First-principles data

Compound; Symmetry; Case; Theory; Remark; Result
gas-phase reaction Al(acac)I2 → Al(CH3)I2 + CH3C(O)CHCO; -; acac: acetylacetonate; r2SCAN+rVV10//PBE0-D3(BJ); not checked against measurements; enthalpy change for the reaction at 298 K 359.7 kJ mol⁻¹
OH-terminated α-Al2O3(0001) with terminal and bridging OH densities of 5.1 and 5.1 nm⁻², respectively; -; "surface Al atom (bonded to 6 O; 3.3 Å below the surface's top heavy atom; one of 14 alike)"; PBEsol ΔSCF on r2SCAN+rVV10 geometries; -; Al 2p3/2 binding energy shift relative to the substrate peak -0.24 eV
decomposition step of surface-bound cyclic CH2CH2CH2CH2CH2CH2CH2CH to cyclic CH2CH2CH2CH2CH2CH2CHCH plus adsorbed H on Rh(111); -; -; RPBE//rev-vdW-DF2; not checked against measurements; ΔE of reaction with adsorbates at infinite separation -0.82 eV
gaseous chlorosilane (SiH3Cl); -; Cl atom (bonded to Si), isolated molecule; r2SCAN+rVV10; -; Cl–Si bond length 2.05 Å
acid-promoted hydrolysis of the Si–C linkage in Si(OH)3–CH2SiH3 (model compound for SiC or SiCO) with aqueous H3O⁺; -; 6 extra explicit H2O, [etchant] = 1 M, direct route, no adduct; r2SCAN-D4/SMD//B3LYP-D4; "this method missed its lab check; probably too high, as the hydronium must stay beside the bond"; "Gibbs energy of activation at 25 °C taken as the largest increase from the reactants or any preceding minimum 140.1 kJ mol⁻¹; lg(k/s⁻¹) per bond from Eyring theory at 25 °C and c(etchant) = 1 mol/L -11.7"
gas-phase reaction SnF3(OH) → SnF2(OH) + F; -; -; PBE0-D3(BJ); -; "enthalpy of bond dissociation at 298 K 436.7 kJ mol⁻¹; ΔS(298 K, 1 bar) for the reaction 142 J/(mol K)"
cyclo[CH2CH2CH2CH2CH2](ads) on Mo(321); -; -; r2SCAN+rVV10//rev-vdW-DF2; the same calculation in rev-vdW-DF2 missed its lab check; "surface binding energy of the adsorbate, E_b (negative if bound) -0.84 eV; ΔE_f [CH4(g)/H2(g) reference] 3.09 eV"
single gas-phase pair of neutral Br and Rb atoms; -; lowest-lying state found, classical elastic scattering, repulsive part of the interaction, vs. relative kinetic energy; scalar-relativistic MP2; not checked against measurements; "MTCS at 100 eV 4.93 Å²; MTCS at 300 eV 2.90 Å²; MTCS at 1000 eV 1.50 Å²"
amorphous In-Ga-Zn oxide (In:Ga:Zn = 3:1:2); -; "Zn atom (with a share of the trapped electrons; neighbours O at 1.95, 2.03 and 2.06 Å; nearest metal Ga at 2.42 Å; 1.85 Å from the defect) at an O vacancy (charge 0; the missing O was bonded to 1 In, 1 Ga and 2 Zn; nearest metals Ga at 1.8 Å, Zn at 1.9 Å, Zn at 2.4 Å, In at 2.5 Å and In at 3.4 Å)"; HSE06 on r2SCAN geometries; "such values missed their lab check; a learned potential made the glass"; "QCC C_Q for Zn-67 9.0 MHz; η_Q 0.88"
the gas-phase dissociative electron attachment e⁻ + RhCl(CO)2 → RhCl(CO)⁻ + CO; -; -; CCSD(T)//ωB97X-D3(BJ); not checked against measurements; thermochemical threshold E_th(0 K) -0.99 eV
clean tungsten (110) surface; -; "reaction Mo(NtBu)2(NMe2)2 → Mo(NtBu)(NMe2)2* + NtBu* (Mo(NtBu)2(NMe2)2 = bis(tert-butylimido)bis(dimethylamido)molybdenum) at a full inhibitor layer of ethanol (bound by EtOH → C2H5O* + ½ H2; 6.7 per nm²), 1.48 nm² periodic slab model"; r2SCAN+rVV10; "not checked against measurements; a structure isn't fully relaxed; from a constrained structure, not a true saddle; its electronic state is in doubt; the inhibitors move aside, over an unknown barrier"; "transition-state energy relative to the separated reactants 7.02 eV; reaction barrier from the adsorbed state 7.83 eV; change in transition-state energy on inhibition, inhibited minus uninhibited, most favourable site on each surface 12.20 eV"
Al in place of one Ru atom 2.3 Å below the stepped Ru(10-15) surface; -; -; BEEF-vdW on rescaled rev-vdW-DF2 geometries; the same calculation in rev-vdW-DF2 missed its lab check on pure metals; "E_f(Al_Ru) with respect to solid Al and Ru -1.11 eV; energy of segregation from the corresponding site 3.9 Å deep to this site (negative if favorable) -0.31 eV"
pristine TiN(100); -; "reaction Ru(tmm)(CO)3 → Ru(tmm)(CO)2* + CO* (Ru(tmm)(CO)3 = tricarbonyl(trimethylenemethane)ruthenium) at a full inhibitor layer of butanal (bound by butanal → C4H7O* + ½ H2; 5.6 per nm²), 1.78 nm² periodic slab model"; r2SCAN+rVV10; "not checked against measurements; a higher saddle may lie on the way; from a constrained structure, not a true saddle; the inhibitors move aside, over an unknown barrier"; "transition-state energy relative to the separated reactants 2.08 eV; change in transition-state energy on inhibition, inhibited minus uninhibited, most favourable site on each surface 2.85 eV"
am-InGaZnO4; -; "Ga atom (bonded to 4 O; to 5 O without the defect; 2.41 Å from the defect) at interstitial H (charge -1; as a hydroxyl; nearest metals Zn at 2.4 Å, Ga at 2.4 Å, Zn at 2.5 Å, In at 2.7 Å and In at 2.8 Å)"; DFT (r2SCAN); "not checked against measurements; a learned potential made the glass; metals trap two of the electrons, and in HSE06 such forms are almost never as stable as charge +1; without the cell's charged background, about 0.2 eV higher per unit of positive charge; with the core hole its sign may differ"; "Ga 1s binding energy shift without final-state effects, relative to the Ga average in the defect-free film -0.24 eV; initial-state gallium 1s core-electron binding energy minus that of the same atom without the defect -0.09 eV"
single O atom adsorbed on Pd(111); -; -; DFT-PBEsol; -; "nearest Pd neighbor distance at the minimum-energy binding site 1.97 Å; adsorption height at the most stable site, measured from the clean surface's topmost atom 1.13 Å; Bader charge q in the most favorable site -0.68 e; magnitude of the Hirshfeld atomic spin population N↑ − N↓ of the adatom at the minimum-energy site 0.00 μ_B; energy cost of moving from the fcc to the hcp hollow 0.218 eV"
monoclinic (P21/c) HfO2 with Sn on 6.25% of the cation sites; -; stress-free, one quasi-random Hf30Sn2O64 cell; DFT (LDA); not checked against measurements; "shortest pseudocubic lattice parameter 5.050 Å; middle pseudocubic lattice parameter 5.138 Å; longest pseudocubic lattice constant 5.221 Å"
Al on the Si site at the Σ11 (113)[1-10] symmetric tilt grain boundary in fluorite CoSi2; -; one solute per 0.94 nm² of boundary area; DFT-PBEsol; "not checked against measurements; the fracture surfaces are metastable"; Rice-Wang ΔW_sep per solute, most favorable free-surface site on either side of the fracture (< 0 embrittling) 0.16 eV
gas-phase reaction ZrCpCl3 → ZrCpCl2 + Cl; -; -; a collision-limit estimate on ωB97M-V//PBE0-D3(BJ) with Lindemann falloff; not checked against measurements; log10 of the upper limit to the rate constant in s⁻¹ at 300 °C in 100 Pa of N2 -25.2
amorphous InGaZnO_x (In/Ga/Zn molar ratio 1/2/1); -; "In atom (neighbours O at 2.10, 2.10, 2.11, 2.16 and 2.28 Å; nearest metal Zn at 2.91 Å; 2.39 Å from the defect) at an O vacancy (charge +1; the missing O was bonded to 1 In, 2 Ga and 1 Zn; nearest metals Ga at 1.8 Å, In at 2.4 Å, Ga at 2.4 Å, Zn at 2.4 Å and Ga at 3.5 Å)"; HSE06 on r2SCAN geometries; "a learned potential made the glass; this form is never the stable one in HSE06"; "site-projected s spin magnetisation (PAW sphere) 0.005 electrons; p contribution to the atom's net spin in its projector augmented-wave (PAW) sphere 0.004 electrons; spin-up minus spin-down d occupation in the atom's PAW sphere 0.004 electrons"
monoclinic hafnium oxide; -; Pd replacing Hf (PdHf), M_tot = 0 μ_B at q = 0, M_tot = 1 μ_B at q = -1; hybrid DFT (HSE06); "the host also self-traps holes; such values missed their lab check"; FWHM at 0 K of the luminescence from hole capture by a centre of charge -1 0.55 eV
gaseous SeS2; -; name: selenium disulfide; ωB97M-V//ωB97X-D3(BJ); spin-contaminated; "contribution of sulfur 3p atomic orbitals to the molecular orbital that loses an electron on vertical ionization 95 %; root-mean-square radius of the orbital emptied on vertical ionisation 1.6 Å"
a 5-atom Ni cluster on bare cubic TaN(100), distorted; -; unreacted with the surface; DFT-PBEsol; "the same calculation in r2SCAN+rVV10 missed its lab check; a soft, vacancy-free slab, unlike the real crystal; the flat form isn't level"; energy of the heaped or upright form less the flat-lying form -0.04 eV
ZrVP; Pnma; r2SCAN structure, axes b < a < c; DFT-PBEsol; -; G/A (ballistic) across (111) 0.364 ×10¹⁵ S/m²
the aqueous cleavage of the Si-O bond of SiF2-O in the ring SiF2O(SiH2O) (a cluster model of strained SiO2) by water; -; 3 further explicit waters, in pure water, an alternative to the lowest path found, associative path; DLPNO-CCSD(T)/CBS//B3LYP-D4 plus ωB97M-V/SMD solvation; "this method missed its lab check; rough, as a constrained structure stands in for a saddle"; Gibbs energy of activation at 25 °C taken as the largest increase from the reactants or any preceding minimum 29.0 kJ mol⁻¹
aniline adsorbed on Si(110), with one H on each top Si atom; -; non-dissociative adsorption, θ = 0.80 nm⁻²; RPBE-D3//r2SCAN+rVV10; not checked against measurements; adsorption energy, negative when adsorption is favourable -0.46 eV
Sc-substituted wurtzite GaN (16.7% cation-site substitution); -; relaxed lattice parameters and positions (zero stress), one Ga40Sc8N48 SQS, no configurational averaging; DFT-PBEsol; not checked against measurements; open-circuit longitudinal sound velocity along the c axis 7.40 km/s
gas-phase reaction SiMe3(NiPr2) → SiMe3(NHiPr) + propene; -; -; PBE0-D3(BJ); not checked against measurements; "ΔH(298 K) of reaction 62.1 kJ mol⁻¹; ΔS(298 K, 1 bar) for the reaction 201 J/(mol K)"
a free-standing (-111) film of 6 cation layers cut from monoclinic (P21/c) ZrO2; -; bare, doped with 1 Al for Zr and 1 interstitial H per 44 Å² cell, dopants in the middle layers; one-shot HSE06 on r2SCAN+rVV10 orbitals and geometries; "not checked against measurements; the k-mesh can miss a band edge"; "ionisation energy on the higher-vacuum-level side 7.60 eV; ionisation potential referenced to the lower of the two faces' vacuum levels 7.38 eV; electron affinity of the surface with the higher vacuum level 2.57 eV; electron affinity χ at the face with the lower vacuum level 2.35 eV; calculated electronic band gap (counting any surface states) 5.03 eV"
Si3N4 in non-crystalline form; -; reaction Si-N + H2S → Si-SH + H-N of one molecule with one Si-N bond, single typical site: bond length 1.81 Å, Si under attack with 4 N neighbors, departing N with 3 Si neighbors and angles to the bond of 114° and 125°; r2SCAN+rVV10; "this method missed its lab check on reaction energies; a learned potential made the glass; other bonds change too"; "reaction free energy (25 °C, 1 bar of each gas) 4.60 eV; reaction free energy (400 °C, 1 bar of each gas) 5.30 eV; reaction free energy (900 °C, 1 bar of each gas) 6.19 eV"
gas-phase reaction Mo(C4H6)(CO)4 → Mo(C4H6)(CO)3 + CO; -; C4H6: butadiene; a collision-limit estimate on ωB97M(2)//PBE0-D3(BJ); not checked against measurements; "log10 k_∞ (s⁻¹), upper bound, 200 °C 3.2; log10 k_∞ (s⁻¹), upper bound, 300 °C 5.8; log10 k_∞ (s⁻¹), upper bound, 400 °C 7.6"
Nb(110) with 0.8×10¹⁴ cm⁻² Cl adsorbed on the terrace; -; etch step *NbCl + *Cl → NbCl2(g) (the Nb is an adatom, and takes Cl from the terrace), in-plane supercell area: 1.23 nm2; r2SCAN+rVV10; -; ZPE(TS) − ZPE(IS) -0.01 eV
single gas-phase pair of neutral F and Pt atoms; -; lowest electronic state found, relative to the separated-atom limit; scalar-relativistic MP2; not checked against measurements; "potential energy of interaction with the atoms 0.25 Å apart 6743.0 eV; potential energy of interaction with the atoms 0.3 Å apart 4334.1 eV; potential energy of interaction with the atoms 0.35 Å apart 2892.8 eV; potential energy of interaction with the atoms 0.4 Å apart 2009.6 eV; potential energy of interaction with the atoms 0.45 Å apart 1438.4 eV; potential energy of interaction with the atoms 0.5 Å apart 1046.4 eV"